With r2SCAN, we obtain for the (311) surface of LiNbRu2 in Fm-3m a surface energy σ of 2.25 J m⁻².
With r2SCAN+rVV10, we obtain for the (100) surface plane of orthorhombic NO₂ (nitrogen dioxide) in #62 a surface energy σ of 0.13 J m⁻².
Calculations on cubic Zr-Fe-Co-Al compound ZrFe₃Co₈Al₄(211) in #221 with r2SCAN yield a surface energy σ of 2.64 J m⁻².
Calculations on the (301) surface plane of tetragonal Cs₂PbZnO₄ (cesium lead zinc oxide) in #82 with r2SCAN (remark: may be polar) yield a surface energy σ of 0.60 J m⁻².
Calculations on the (0001) surface plane of trigonal La₆Gd₂O₁₁ (lanthanum gadolinium oxide) in #164 with r2SCAN yield a surface energy σ of 0.68 J m⁻².
Calculations on cubic Co-Pd-Pt compound Co₆PdPt(331) in #225 with r2SCAN yield a surface energy σ of 2.25 J m⁻².
With r2SCAN+U, we obtain for the (010) surface of Mn3TiTc2O9 in Cc a surface energy σ of 1.45 J m⁻².
With r2SCAN, we obtain for monoclinic BeB₁₀C₄(11-2) in #5 (remark: may be polar) a surface energy σ of 2.51 J m⁻².
With r2SCAN+rVV10, we obtain for the (221) surface of GaSe in Pa-3 a surface energy σ of 0.30 J m⁻².
Calculations on cubic Cs₅Bi₃Br₁₀F₄(100) in #225 with r2SCAN yield a surface energy σ of 0.06 J m⁻².
Calculations on the (112) surface plane of orthorhombic NbMnSi (niobium manganese silicide) in #62 with r2SCAN yield a surface energy σ of 2.34 J m⁻².
Calculations on 1T-cobalt ditelluride(0001) (ISPIN = 1) with r2SCAN+D4 yield a surface energy σ of 0.31 J m⁻².
With r2SCAN, we obtain for orthorhombic Mn-Co compound MnCo₃(001) in #71 (alternate slab termination) a surface energy σ of 2.51 J m⁻².
Calculations on the (111) surface of Fe3Zn in Fm-3m with r2SCAN yield a surface energy σ of 2.18 J m⁻².
Calculations on the (001) surface of KTi22N22 in P4/mmm (another cut) with r2SCAN yield a surface energy σ of 0.22 J m⁻².
Calculations on the (11-20) surface plane of trigonal Cr₃Al₂Ge (chromium aluminum germanide) in #164 with r2SCAN yield a surface energy σ of 1.09 J m⁻².
Calculations on the (010) surface of Mn3Fe in Immm with r2SCAN yield a surface energy σ of 2.08 J m⁻².
With r2SCAN+rVV10, we obtain for the (01-12) surface plane of trigonal LiFeSe₂ (lithium iron selenide) in #156 (remark: perhaps lowered by a distortion) a surface energy σ of 0.35 J m⁻².
With r2SCAN+U, we obtain for the (111) surface of Lu3CuO6 in Ibca a surface energy σ of 1.15 J m⁻².
Calculations on the (110) surface of LiSiBO4 in Pc with r2SCAN yield a surface energy σ of 1.07 J m⁻².
Calculations on triclinic BeB₉O₁₃(OH)₃(101) in #1 with r2SCAN yield a surface energy σ of 0.62 J m⁻².
With r2SCAN, we obtain for the (101) surface plane of tetragonal TiO₂ (titanium dioxide) in #86 a surface energy σ of 0.88 J m⁻². When TiO2 (rutile, P42/mnm) is measured, the mean surface energy is 2.2 J/m² (surface enthalpy).
Calculations on the (11-20) surface of LaNdMn2As2Te2 in P3m1 with r2SCAN+rVV10 yield a surface energy σ of 0.64 J m⁻².
Calculations on rocksalt lead polonide(331) with r2SCAN+rVV10 yield a surface energy σ of 0.45 J m⁻².